Simulation summary

bare Cu(111) surface, reaction HfCpCl3 → Hf(C5H5)Cl2* + Cl* (HfCpCl3 = trichloro(cyclopentadienyl)hafnium) at a full inhibitor layer of aniline (bound by aniline → C6H6N* + ½ H2; 5.4 per nm²), less one molecule per cell,, 1.48 nm² surface unit cell, gas-phase pressure of 10 Pa | transition-state theory on rev-vdW-DF2//r2SCAN+rVV10 (remark: not checked against measurements; the product can fall back, so it assumes a further step that takes 1 s; with estimated vibrations) | log10(net TOF / s⁻¹) at 150 °C, without competing reactions: -22.1 | log10(net TOF / s⁻¹) at 250 °C, without competing reactions: -18.2 | log10(net TOF / s⁻¹) at 350 °C, without competing reactions: -16.6
methylated amorphous SiO₂ with 2.8 Si-CH₃/nm² and 1.4 OH/nm² (model of SiOCH), reaction O-H* + Ru(PhEt)(Et-chd) → O-Ru(PhEt)(Et-chd·H)* (Ru(PhEt)(Et-chd) = (1-ethyl-1,4-cyclohexadiene)(ethylbenzene)ruthenium) at a full inhibitor layer of bis(dimethylamino)dimethylsilane (bound by SiMe2(NMe2)2 + H* → SiC4H12N* + C2H7N; 0.7 per nm²), 1.45 nm² surface unit cell, gas-phase pressure of 10 Pa | transition-state theory on HSE06-D3(BJ)//r2SCAN+rVV10 (remark: not checked against measurements; one patch of a glass that a learned potential made; the product can fall back, so it assumes a further step that takes 1 s; the slab may have a lower form; with estimated vibrations) | log10(net TOF / s⁻¹) at 150 °C, without competing reactions: -17.7 | log10(net TOF / s⁻¹) at 250 °C, without competing reactions: -17.2 | log10(net TOF / s⁻¹) at 350 °C, without competing reactions: -17.0
bare Mo(110), reaction MoCl5 → MoCl5* (between the inhibitors) at a full inhibitor layer of 1-hexyne (bound by BuCCH → C6H9* + ½ H2; 5.9 per nm²), less one molecule per cell,, 1.54 nm² cell, gas at 10 Pa | transition-state theory on rev-vdW-DF2//r2SCAN+rVV10 (remark: not checked against measurements; from a constrained structure, not a true saddle; the adsorbed precursor is ionized, so this holds only at about one per cell; the product can fall back, so it assumes a further step that takes 1 s; the top may be a constrained point on the way into the layer; with estimated vibrations) | log10(net TOF / s⁻¹) at 250 °C, without competing reactions: -1.0 | log10(net TOF / s⁻¹) at 400 °C, without competing reactions: -3.9 | log10(net TOF / s⁻¹) at 550 °C, without competing reactions: -5.8
clean TiN(100) surface, reaction [C6H5N]H* + Ru(EtCp)(dmpd) → [C6H5N]Ru(EtCp)* + Hdmpd (Ru(EtCp)(dmpd) = (2,4-dimethylpentadienyl)(ethylcyclopentadienyl)ruthenium) at a full inhibitor layer of aniline (bound by aniline → C6H6N* + ½ H2; 4.5 per nm²), 1.78 nm² surface unit cell, gas-phase pressure of 10 Pa | transition-state theory on rev-vdW-DF2//r2SCAN+rVV10 (remark: not checked against measurements; from a constrained structure, not a true saddle; its electronic state is in doubt; the final products' energy is unknown; with estimated vibrations) | log10(net TOF / s⁻¹) at 150 °C, without competing reactions: -82.8 | log10(net TOF / s⁻¹) at 250 °C, without competing reactions: -67.3 | log10(net TOF / s⁻¹) at 350 °C, without competing reactions: -56.7
a-Si₃N₄ with 4.3 NH₂/nm² and 4.3 NH/nm², reaction [CH3O3S]* + HfCl4 → Cl* + [CH3O3S]HfCl3 at a full inhibitor layer of methanesulfonic acid (bound by MeSO3H + NH2* → CH3SO3* + NH3; 3.4 per nm²), less one molecule per cell,, 1.16 nm² surface unit cell, gas-phase pressure of 10 Pa | transition-state theory on r2SCAN+rVV10 (remark: not checked against measurements; its edge-sharing tetrahedra may be unusually reactive; one patch of a glass that a learned potential made; the slab has a lower form; with estimated vibrations) | log10(net TOF / s⁻¹) at 150 °C, without competing reactions: -11.5 | log10(net TOF / s⁻¹) at 250 °C, without competing reactions: -8.8 | log10(net TOF / s⁻¹) at 350 °C, without competing reactions: -7.6
bare Ru(0001) surface, reaction Ru(tmm)(CO)3 → Ru(tmm)(CO)2* + CO* (Ru(tmm)(CO)3 = tricarbonyl(trimethylenemethane)ruthenium) at a full inhibitor layer of HCOOH (bound by HCOOH → CHO2* + ½ H2; 7.6 per nm²), 1.57 nm² surface unit cell, gas-phase pressure of 10 Pa | transition-state theory on optB88-vdW//r2SCAN+rVV10 (remark: not checked against measurements; the inhibitors move aside, over an unknown barrier; with estimated vibrations) | log10(net TOF / s⁻¹) at 150 °C, without competing reactions: -20.0 | log10(net TOF / s⁻¹) at 250 °C, without competing reactions: -16.4 | log10(net TOF / s⁻¹) at 350 °C, without competing reactions: -14.8
bare W(110) surface, reaction [C4H10O3P]H* + Ru(EtCp)2 → [C4H10O3P]Ru(EtCp)* + EtCpH (Ru(EtCp)2 = bis(ethylcyclopentadienyl)ruthenium) at a full inhibitor layer of butylphosphonic acid (bound by BuPO3H2 → PC4H10O3* + ½ H2; 5.4 per nm²), 1.48 nm² surface unit cell, gas-phase pressure of 10 Pa | transition-state theory on optB88-vdW//r2SCAN+rVV10 (remark: not checked against measurements; from a constrained structure, not a true saddle; the final products' energy is unknown; with estimated vibrations) | log10(net TOF / s⁻¹) at 150 °C, without competing reactions: -75.1 | log10(net TOF / s⁻¹) at 250 °C, without competing reactions: -61.1 | log10(net TOF / s⁻¹) at 350 °C, without competing reactions: -51.6
amorphous Al₂O₃ surface with an OH density of 7.2 nm⁻², reaction [C2H3O2]* + MoOF4 → F* + [C2H3O2]MoOF3* at a full inhibitor layer of acetic acid (bound by AcOH + OH* → C2H3O2* + H2O; 5.4 per nm²), less one molecule per cell,, 1.11 nm² surface unit cell, gas-phase pressure of 10 Pa | transition-state theory on r2SCAN+rVV10 (remark: not checked against measurements; an unconfirmed saddle; in the adsorbed product the ligand only bridges to the surface; one patch of a glass that a learned potential made; the product can fall back, so it assumes a further step that takes 1 s; the reference layer relaxed to a lower form; the slab has a lower form; with estimated vibrations) | log10(net TOF / s⁻¹) at 250 °C, without competing reactions: -6.4 | log10(net TOF / s⁻¹) at 400 °C, without competing reactions: -8.1 | log10(net TOF / s⁻¹) at 550 °C, without competing reactions: -9.2
amorphous WO₃ with 4.1 OH/nm² (model of the native oxide on W), reaction Mo(CO)6 → Mo(CO)5* + CO, 1.46 nm² surface unit cell, gas-phase pressure of 10 Pa | transition-state theory on HSE06-D3(BJ)//r2SCAN+rVV10 (remark: r2SCAN+rVV10 missed its lab check on sticking probabilities; an approximate top, which may be no true saddle; one patch of a glass that a learned potential made) | log10(net TOF / s⁻¹) at 150 °C, without competing reactions: -8.5 | log10(net TOF / s⁻¹) at 250 °C, without competing reactions: -6.8 | log10(net TOF / s⁻¹) at 350 °C, without competing reactions: -5.7 | log10(net TOF / s⁻¹) at 450 °C, without competing reactions: -4.8
amorphous HfO₂ surface with an OH density of 6.7 nm⁻², reaction [C6H6N]* + MoCl5 → Cl* + [C6H6N]MoCl4 at a full inhibitor layer of aniline (bound by aniline + OH* → C6H6N* + H2O; 4.2 per nm²), 1.19 nm² surface unit cell, gas-phase pressure of 10 Pa | transition-state theory on r2SCAN+rVV10 (remark: not checked against measurements; from a constrained structure, not a true saddle; one patch of a glass that a learned potential made; the adsorbed precursor is ionized, so this holds only at about one per cell; the separated products may be too high; with estimated vibrations) | log10(net TOF / s⁻¹) at 250 °C, without competing reactions: -2.9 | log10(net TOF / s⁻¹) at 400 °C, without competing reactions: -2.6 | log10(net TOF / s⁻¹) at 550 °C, without competing reactions: -2.5
native oxide of molybdenum, modeled as amorphous MoO₃ with 4.1 OH per nm², reaction O-H* + Hf(NMe2)4 → O-Hf(NMe2)3* + HNMe2 (Hf(NMe2)4 = tetrakis(dimethylamido)hafnium) at a full inhibitor layer of acetic acid (bound by AcOH + OH* → C2H3O2* + H2O; 4.1 per nm²), less one molecule per cell,, 1.46 nm² surface unit cell, gas-phase pressure of 10 Pa | transition-state theory on HSE06-D3(BJ)//r2SCAN+rVV10 (remark: not checked against measurements; a structure isn't fully relaxed; from a constrained structure, not a true saddle; its electronic state is in doubt; one patch of a glass that a learned potential made; the reference layer relaxed to a lower form; the true top may be higher; with estimated vibrations) | log10(net TOF / s⁻¹) at 150 °C, without competing reactions: 4.1 | log10(net TOF / s⁻¹) at 250 °C, without competing reactions: 4.1 | log10(net TOF / s⁻¹) at 350 °C, without competing reactions: 4.0
hydroxylated monoclinic ZrO2(-111), with 4.5 bridging OH per nm², carrying the product of O-H* + MoO2Cl2 → O-MoO2Cl* + HCl, reaction MoO2Cl* + H2 → MoHOCl(OH)*, 1.33 nm² surface unit cell, gas-phase pressure of 10 Pa | transition-state theory on HSE06-D3(BJ)//r2SCAN+rVV10 (remark: not checked against measurements; the precursor's own reaction is doubtful; the product can fall back, so it assumes a further step that takes 1 s; with estimated vibrations) | log10(net TOF / s⁻¹) at 150 °C, without competing reactions: -16.1 | log10(net TOF / s⁻¹) at 250 °C, without competing reactions: -14.9 | log10(net TOF / s⁻¹) at 350 °C, without competing reactions: -14.4 | log10(net TOF / s⁻¹) at 450 °C, without competing reactions: -14.0
amorphous Ta₂O₅ surface with an OH density of 4.7 nm⁻², reaction O-H* + MoOCl4 → O-MoCl4(OH)*, 1.27 nm² surface unit cell, gas-phase pressure of 10 Pa | transition-state theory on r2SCAN+rVV10 (remark: this method missed its lab check on sticking probabilities; includes a surface proton's move; one patch of a glass that a learned potential made; the product can fall back, so it assumes a further step that takes 1 s; the slab has a lower form; with estimated vibrations) | log10(net TOF / s⁻¹) at 150 °C, without competing reactions: -7.7 | log10(net TOF / s⁻¹) at 250 °C, without competing reactions: -6.4 | log10(net TOF / s⁻¹) at 350 °C, without competing reactions: -6.3 | log10(net TOF / s⁻¹) at 450 °C, without competing reactions: -7.3